DFT results

r²SCAN+rVV10 predicts that single-layer α-In2Se3 (at -2% biaxial strain, uniform polarization reversal at fixed lattice, starting with the fourfold metal below and sixfold above, s is the path length over all atoms) (remark: not checked against measurements) has a height of the middle anion above the metals' mean at s = 2.94 Å of 0.01 Å, a height of the middle anion above the metals' mean at s = 3.38 Å of -0.08 Å, a height of the middle anion above the metals' mean at s = 3.79 Å of -0.18 Å, a height of the middle anion above the metals' mean at s = 4.25 Å of -0.28 Å, a height of the middle anion above the metals' mean at s = 4.66 Å of -0.34 Å and a height of the middle anion above the metals' mean at s = 5.07 Å of -0.38 Å.